HSE predicts that a C–O defect pair (Cᵢ–Oᵢ) in 4H-SiC (4H polytype, charge -1, spin 1/2, about Cs symmetry, nucleus: Si with 4 C at 1.82 to 1.93 Å and 1 O at 1.93 Å, 1.82 Å from the atom with the most spin) (remark: the isotropic part lacks core polarization) has a ²⁹Si isotropic hf coupling (A_xx + A_yy + A_zz)/3 of 32.5 MHz and a silicon-29 dipolar hyperfine coupling constant (A∥ − A_iso)/2 of 0.63 MHz.

DD-PBE0 on HSE06 geometries predicts that Zr on Si's site next to a vacancy of Si in alpha-quartz SiO2 (P3221) (charge -1, spin 1/2, about C1 symmetry, nucleus: Si with 4 O at 1.59 to 1.71 Å, 2.43 Å from the atom with the most spin) (remark: the isotropic part lacks core polarization) has a ²⁹Si isotropic hf coupling (A_xx + A_yy + A_zz)/3 of 10.4 MHz and a silicon-29 dipolar hyperfine coupling constant (A∥ − A_iso)/2 of -0.55 MHz.

HSE predicts that substitutional Cd (Cd(Si)) in Si (charge -1, spin 1/2, about Cs symmetry, nucleus: Si with 4 Si at 2.36 Å, 5.84 Å from the atom with the most spin, mean of 2 alike) (remark: sensitive to the k-mesh; the isotropic part lacks core polarization) has a ²⁹Si isotropic hf coupling (A_xx + A_yy + A_zz)/3 of -7.82 MHz and a silicon-29 dipolar hyperfine coupling constant (A∥ − A_iso)/2 of -1.92 MHz.

DD-PBE0 on HSE06 geometries predicts that Fe substituting for Si (Fe(Si)) in Si₂N₂O (#36) (charge +1, spin 3/2, about C1 symmetry, nucleus: Si with 1 O at 1.61 Å and 3 N at 1.71 to 1.76 Å, 2.99 Å from the atom with the most spin) (remark: the ground state is unsure; the isotropic part lacks core polarization) has a ²⁹Si isotropic hf coupling (A_xx + A_yy + A_zz)/3 of -7.86 MHz and a silicon-29 dipolar hyperfine coupling constant (A∥ − A_iso)/2 of -0.82 MHz.

HSE gives a Ge–vacancy defect pair (Ge(Si)–V(N)) in beta-Si₃N₄ (#176) (charge 0, spin 1/2, on the N site with 3 Si at a mean 1.73 Å, about Cs symmetry, nucleus: Si with 3 N at 1.71 to 1.73 Å, 3.25 Å from the atom with the most spin) (remark: the isotropic part lacks core polarization) a ²⁹Si isotropic hf coupling (A_xx + A_yy + A_zz)/3 of -380 MHz and a silicon-29 dipolar hyperfine coupling constant (A∥ − A_iso)/2 of -28.4 MHz.